Simulation summary

* amorphous SiO2 layer between (0001)-oriented ruthenium electrodes with an additional 1.1 oxygen atoms per square nanometre, model's only Ru atom bonded to nine Ru and one Si in the electrode in a stack: PBEsol on r2SCAN geometries (remark: atoms' shifts narrowly missed their lab check; one small model of the interface) initial-state Ru 3d binding energy minus its mean value inside the electrode -0.35 eV